formula; space group; case; method; ionization potential (IP) [eV]
ZnBi2F12; -; two-dimensional crystal; DFT-r2SCAN; 10.93
TlInF3; C2/m; (010) surface, 4.4 Å film; DFT (LDA); 6.70